Computed values

Within r²SCAN+rVV10, an O vacancy near an interface of the Al-doped HfO2/SiO2 bilayer on Si(001) (2.3 Å into the amorphous SiO2 from interface 2, the first interface of SiO2 with HfO2, total charge 0, reaction: Si-Si + H2 → Si-H + H-Si) (remark: one path at one site in one model; not checked against measurements) is found to have an initial-state energy, E_IS, with the lone neutral site and H2 in the gas phase as the energy zero of -0.01 eV, a relative energy of the transition state (zero: separated neutral site and H2 gas molecule) of 1.80 eV and a final-state energy on the reaction path, measured from the unreacted neutral site and isolated H2 of -0.93 eV.